Simulation summary

| compound | space group | system | functional | result |
|---|---|---|---|---|
| Al1 Mg1 Pd1 Pt1 | No. 216 | (110) slab, 4.4 Å thick layer | MACE-MPA-0 (machine-learned potential) | surface formation energy 1.04 J/m² |
| ScNbCo2 | P4/mmm | (110) surface, 4.3 Å film | r2SCAN | net spin moment 0.09 μB/atom |